Crystal, Space group, Case, Method, Remark, Cohesive stress at a rigid separation of 1.05 Å [GPa], Cohesive stress at a rigid separation of 1.4 Å [GPa], Cohesive stress at a rigid separation of 1.9 Å [GPa], Cohesive stress at a rigid separation of 2.6 Å [GPa], Cohesive stress at a rigid separation of 3.6 Å [GPa]
TiSi2, Fddd, "cleavage on the (100) plane, C54 structure, axes b < a < c, cut between atomic planes 0.62 Å apart, with Si outermost on both sides", DFT-r2SCAN, r2SCAN probably overstates the clean faces' magnetism, 23.7, 17.6, 8.72, 2.50, 0.75